- Sc5Hf2Zr4 (C2/m): r2SCAN meta-GGA N(EF) with SOC 1.23 per eV per atom, cohesion energy calculated with SO coupling 4.89 eV per atom
- orthorhombic EuP6N12H4 (Fmm2): r2SCAN+U average spin moment ms per Eu site including the moments it induces 7 Bohr magnetons
- ScHfInGa (P4mm): r2SCAN meta-GGA average Bader volume per Sc atom 13.1 Å3, average Bader volume per Hf atom 17.6 Å3, average Bader volume per In atom 26.6 Å3, average Bader volume per Ga atom 22.6 Å3
- trigonal Ra3ZnGe2O8 (P-3m1): r2SCAN meta-GGA calculated min. direct gap 3.76 eV, calculated band-gap energy (incl. SOC) 3.60 eV